Computed values

r²SCAN+rVV10 predicts that CsAgLaBr5 (space group C2/c) has an electron effective mass of 19.00 m_e.
r²SCAN+rVV10 predicts that SrLaAgTeSe$_{2}$ (space group Cmcm, orthorhombic) has a volume of 29.9 Å³/atom.